{"compound": "CdInAsTe", "space_group": "Pmn21", "method": "HSE06 hybrid DFT", "theoretical min. direct gap [eV]": 0.82, "theoretical SOC-corrected band gap [eV]": 0.61}
{"compound": "LiSb₄Te₄", "space_group": "P-3m1, trigonal", "method": "r2SCAN+D4", "average volume per atom [Å3/atom]": 30}